We ran r2SCAN+SOC on the Ba3CuIn(110) surface (C2/m, no. 12) (t_film = 8.4 Å) and found that its calculated energy band gap is 0.00 eV.
We ran LDA on BaSrIrGa (Cm, no. 8) and found that its calculated energy band gap is 0.00 eV.
When the MgZnS2(001) surface (Pnma, no. 62) (t_film = 13.7 Å) is calculated with HISS, the calculated energy band gap is 3.83 eV.
We ran HISS on Hg2ZnO3 (Cmc2_1, no. 36) and found that its calculated energy band gap is 0.70 eV.
When Cs6K4AgAuBi4 (C2/m) is calculated with GGA-PBEsol, the calculated energy band gap is 0.57 eV.
When Ba2Hf3O8 (C2/m, no. 12) is calculated with HSE, the calculated energy band gap is 5.75 eV.
We ran GGA-PBEsol on Cd2CoAs2O8 (P-1, no. 2) (remark: doubtful: the gap is so narrow that the bands may be crossed or inverted) and found that its calculated energy band gap is 0.02 eV.
We ran mBEEF on the Mg3Pd2Ag3(10-10) surface (P-62m, no. 189) (t_film = 6.3 Å) and found that its calculated energy band gap is 0.00 eV.